Calculated properties

compound  space group  functional  result
CsAlTe₂  C2/c, no. 15  r2SCAN+rVV10  volume 40.0 Å^3/atom
Ru₂InSb₅  Pmn2₁, no. 31  r2SCAN+rVV10  volume 23.4 Å^3/atom
SrMnGeO₅  P3̄m1, no. 164  r2SCAN+U  volume 14.2 Å^3/atom
LiBaLa₅Mo₂Tc₃O₁₈  P1, no. 1  hybrid DFT (HSE06)  calculated band gap 1.65 eV